{"compound": "O_i at the asymmetric 22° GB (10 9̄ 1̄ 7)/(5 1̄1 6 7), hcp Ru", "system": "rank 129 among 136 sites, lowest MLIP energy first, solute density 0.84 nm⁻²", "method": "DFT (r2SCAN)", "remark": "not checked against measurements; the solute changed the boundary's structure", "segregation energy from its most stable site in bulk Ru (negative if bound) [eV]": -0.37}
{"compound": "gas-phase ligand exchange Nb((CH3)3CN)(N(CH3)2)3 + BH3 → NbH((CH3)3CN)(N(CH3)2)2 + BH2N(CH3)2", "method": "r²SCAN-D4//ωB97X-D3(BJ)", "remark": "not checked against measurements", "transition-state enthalpy at 298 K (relative to the separated reactants, singlet path, step 2 of 2) [kJ/mol]": -91.1}
{"compound": "initially bare α-Al2O3(0001), after replacing 5.1 O per nm² by 2 Cl each", "system": "reaction O(surface) + 2 HCl(g) → 2 Cl(surface) + H2O(g), 1.37 nm² cell", "method": "HSE06//r²SCAN+rVV10", "remark": "not checked against measurements; a rebuilt layer, which a real surface needn't reach", "mean reaction energy (from zero up to this coverage) [eV]": -0.75, "mean reaction energy (from 2.9 per nm² up to this coverage) [eV]": 0.06}
{"compound": "the aqueous cleavage of the Sn-O bond of Sn(OH)3-OSn(OH)3 (a cluster model of SnO2) by Cl⁻", "system": "3 further explicit waters, etchant at 1 mol/L, a path on which the metal first binds the new group", "method": "ωB97M-V/C-PCM//B3LYP-D4", "remark": "this method missed its lab check; the change with temperature is unreliable; the metal has fewer neighbors than in many solids, so may react far more easily than its film; the metal may hold too few waters; ωB97M-V's barriers on metals are below measured ones; forms with a further bridge, which can be much lower, were left out", "log10 of the Eyring rate per bond in s⁻¹ (80 °C, 1 mol/L of etchant)": 6.6}
{"compound": "the aqueous cleavage of the Al-O bond of Al(OH)2(H2O)-OSi(OH)3 (a cluster model of a silicate of Al) by NH2OH (by its O)", "system": "3 further explicit waters, etchant at 1 mol/L, a path on which the metal first binds the new group", "method": "ωB97M-V/SMD//B3LYP-D4", "remark": "this method missed its lab check; the change with temperature is unreliable; the metal has fewer neighbors than in many solids, so may react far more easily than its film; the metal may hold too few waters; ωB97M-V's barriers on metals are below measured ones; forms with a further bridge, which can be much lower, were left out", "Gibbs energy barrier at 80 °C (largest rise from the reactants or any minimum reached first) [kJ/mol]": 57.7, "log10 of the Eyring rate per bond in s⁻¹ (80 °C, 1 mol/L of etchant)": 4.3}
{"compound": "clean W(100)", "system": "one impact of a neutral 8 eV He atom, incident at 90° to the surface plane, undeflected path 1.21 Å from one W and 1.58 Å from a second, both in the topmost layer, target temperature 0 K, depth increasing inward from the highest host atom", "method": "r²SCAN molecular dynamics", "remark": "one trajectory, not a mean", "kinetic energy of the slab (at 24.3 fs) [eV]": 0.71, "kinetic energy of the slab (at 28.8 fs) [eV]": 0.85, "kinetic energy of the slab (at 32.7 fs) [eV]": 0.86, "kinetic energy of the slab (at 36.3 fs) [eV]": 0.84, "kinetic energy of the slab (at 43.4 fs) [eV]": 0.77, "kinetic energy of the slab (at 47 fs) [eV]": 0.73}
{"compound": "CH3CH2I adsorbed on Mo(110) precovered with 2.9 (CH3)3CN per nm²", "system": "1.75 nm² cell", "method": "RPBE//rev-vdW-DF2", "remark": "the same calculation in rev-vdW-DF2 missed its lab check on clean surfaces", "adsorption energy (negative if bound) [eV]": 0.44}
{"compound": "oxygen vacancy close to the Si(001)–SiO₂ interface in structural model 2", "system": "in the silicon, 0.8 Å away from interface 1", "method": "DFT (r2SCAN)", "remark": "one site in one model; shallow levels aren't counted", "stable charge across the gap of Si [e]": 0.00}
{"compound": "the gas-phase reaction AlH2(nPr) → AlH2 + nPr", "method": "a collision-limit estimate on ωB97M(2)//PBE0-D3(BJ)", "remark": "not checked against measurements", "log10 of an upper bound on the high-pressure rate constant in s⁻¹ (200 °C)": -17.8, "log10 of an upper bound on the high-pressure rate constant in s⁻¹ (300 °C)": -11.4, "log10 of an upper bound on the high-pressure rate constant in s⁻¹ (400 °C)": -7.0}
{"compound": "pseudomorphic Fe on Pt(110)", "method": "rev-vdW-DF2", "remark": "the same calculation in r2SCAN+rVV10 missed its lab check on wetting", "energy per atom to add monolayer 1 from the unstrained bulk metal (negative if it wets) [eV]": -0.44, "energy per atom to add monolayer 2 from the unstrained bulk metal [eV]": 0.70, "energy per atom to add monolayer 3 from the unstrained bulk metal [eV]": -0.04, "change in surface energy from the first monolayer, against the bulk metal [J/m²]": -0.64, "binding energy per atom of the first monolayer against free atoms (positive if bound) [eV]": 5.47, "energy per atom to bury the first monolayer under the substrate's top layer [eV]": -0.02}
{"compound": "gaseous GeFBr2", "system": "name: dibromofluorogermyl radical", "method": "binary-encounter-Bethe (BEB) theory on Hartree-Fock orbitals with an ωB97M-V threshold", "remark": "not checked against measurements", "peak total electron-impact ionization cross section [Å²]": 11.1, "electron energy at the peak of the ionization cross section [eV]": 69}
{"compound": "zincblende ZnSe", "system": "tungsten at the zinc position (W_Zn)", "method": "DFT (r2SCAN)", "distance from the W atom to its nearest neighbour, Se (charge +2) [Å]": 2.44, "displacement of the W atom from the lattice site (charge +2) [Å]": 0.05}
{"compound": "asymmetric 21.8° grain boundary (1 -5 3)/(1 -17 5) (Σ21) in CsCl-type IrAl", "method": "DFT (r2SCAN)", "remark": "not checked against measurements", "grain boundary energy [J/m²]": 1.64}
{"compound": "transition state of the gas-phase ligand exchange Rh(acac)(cod) + Si2H6 → RhH(cod) + CH3C(O)CHC(CH3)OSiH2SiH3", "system": "singlet path; acac: acetylacetonate, cod: 1,5-cyclooctadiene", "method": "ωB97X-D3(BJ)", "Rh-O distance (breaking bond) [Å]": 2.10, "Rh-O Mayer bond order (breaking bond)": 0.41, "Si-H distance (breaking bond) [Å]": 1.57, "Si-H Mayer bond order (breaking bond)": 0.62, "Rh-H distance (forming bond) [Å]": 1.72, "Rh-H Mayer bond order (forming bond)": 0.34}
{"compound": "amorphous InZnO_x (In/Zn = 2/1)", "system": "O atom (neighbours Zn at 1.97 Å (which has 4 O), In at 2.16 Å (7 O), In at 2.18 Å (5 O), In at 2.21 Å (5 O); 2.51 Å from the defect) at interstitial H (charge -1; as H on metal; nearest metals In at 1.9 Å, In at 1.9 Å, In at 3.0 Å, In at 3.1 Å and In at 3.4 Å)", "method": "LAK on r²SCAN geometries", "remark": "such values missed their lab check; a learned potential made the glass; the structure isn't a minimum in HSE06; usually not the lowest form at this charge", "quadrupole coupling C_Q of ¹⁷O [MHz]": 1.36, "field-gradient asymmetry η": 0.44}
{"compound": "polar orthorhombic (Pca21) Hf0.5Zr0.5O2 with Sb on 18.8% of the cation sites and compensating vacancies on 4.69% of the O sites", "system": "stress-free, one quasi-random Hf13Zr13Sb6O61 cell, single domain, axis 1 the long one and 3 along the polarization as counted from fluorite", "method": "hybrid DFT (HSE06)", "remark": "not checked against measurements", "piezoelectric constant e33 [C/m²]": -1.18, "piezoelectric constant e31 [C/m²]": -2.31, "piezoelectric constant e32 [C/m²]": -1.52, "piezoelectric constant e15 [C/m²]": -0.67, "piezoelectric constant e24 [C/m²]": 0.30}
{"compound": "transition state in the aqueous oxidation of the Si-B bond of SiH2(OH)-BH3⁻ (a cluster model of boron-doped silicon) by H2O2", "system": "3 further explicit waters, etchant at 1 mol/L, one-step oxidation; at this point: Si-O forms, B-O forms, Si-B breaks, O-O breaks and H transfer", "method": "ωB97M-V/SMD//B3LYP-D4", "remark": "probably too high, as this functional overestimates saddles with a long O-O bond", "Si-B Wiberg bond order (bond to the leaving group)": 0.80, "intrinsic atomic orbital charge on the central Si [e]": 1.00, "intrinsic atomic orbital charge on the leaving B [e]": -0.63, "Si-O Wiberg bond order (forming bond)": 0.24}
{"compound": "gaseous SnH3Me", "system": "name: trihydrido(methyl)tin", "method": "PBE0-D3(BJ)//ωB97X-D3(BJ)", "remark": "not checked against measurements; the ion is at best metastable", "adiabatic electron affinity [eV]": -0.53, "anion vertical detachment energy [eV]": 0.87}
{"compound": "reaction TiCl₂(NH₃)⁺(g) → TiCl(NH₃)⁺(g) + Cl(g)", "method": "ωB97M-V//ωB97X-D3(BJ)", "remark": "not checked against measurements", "dissociation energy at 0 K [eV]": 4.10}
{"compound": "reaction AlH2(iPr-amd)* → AlH2* + iPr-amd* on Al-terminated θ-CuAl2(001)", "system": "iPr-amd: N,N'-diisopropylacetamidinate", "method": "harmonic transition-state theory on rev-vdW-DF2", "remark": "this method missed its lab check on barriers; the barrier may be too low, as DFT didn't follow the whole path; DFT didn't follow the whole path", "log10 of the forward rate constant in s⁻¹ (200 °C)": 4.9, "log10 of the forward rate constant in s⁻¹ (300 °C)": 6.5, "log10 of the forward rate constant in s⁻¹ (400 °C)": 7.7, "log10 of the backward rate constant in s⁻¹ (300 °C, per site at unit coverages)": 5.8, "log10 of the reaction probability per collision from the gas (300 °C)": 0.0}
{"compound": "amorphous InGaO_x (In/Ga = 1/2)", "system": "Ga atom (bonded to 4 O; 2.41 Å from the defect) at an O vacancy holding two H (charge +2; as one H on metal and a hydroxyl; the missing O was bonded to 4 Ga; nearest metals Ga at 1.8 Å, Ga at 2.0 Å, Ga at 2.2 Å, Ga at 2.2 Å and Ga at 3.3 Å)", "method": "HSE06 on r²SCAN geometries", "remark": "such values missed their lab check; a learned potential made the glass", "quadrupole coupling C_Q of ⁷¹Ga [MHz]": 30.4}
{"compound": "amorphous Si3N4 with 4.3 NH2 and 4.3 NH per nm²", "system": "reaction NH2* + OctSH → C8H17S* + NH3 (OctSH = 1-octanethiol), 2.33 nm² cell, gas at 10 Pa", "method": "transition-state theory on optB88-vdW//r²SCAN+rVV10", "remark": "r2SCAN+rVV10 missed its lab check on sticking probabilities; its edge-sharing tetrahedra may be unusually reactive; one patch of a glass that a learned potential made; the slab has a lower form", "Arrhenius activation energy of the reaction from the adsorbed state (250 °C) [eV]": 1.14, "log10 of the rate constant of the reaction from the adsorbed state in s⁻¹ (250 °C)": 0.8, "log10 of the reverse rate constant in s⁻¹ (250 °C)": 1.1, "log10 of the reaction probability per collision (250 °C)": -7.5}
{"compound": "the reaction Ru(CH3C(O)CC(CH3)O)(acac)* → Ru(acac)* + CH3C(O)CC(CH3)O* on Ru/Si-terminated CsCl-type RuSi(110)", "system": "acac: acetylacetonate", "method": "optB88-vdW//rev-vdW-DF2", "remark": "this method puts whole depositions too far uphill", "reaction energy (each species adsorbed separately) [eV]": -0.08}
{"compound": "ClF₃ on clean monoclinic HfO₂(1̄11)", "system": "adsorbed as the whole molecule, 0.76 per square nanometre", "method": "RPBE-D3//r²SCAN+rVV10", "remark": "not checked against measurements; at best metastable, as a reacted form is lower in r2SCAN+rVV10", "adsorption energy (negative if bound) [eV]": -1.30}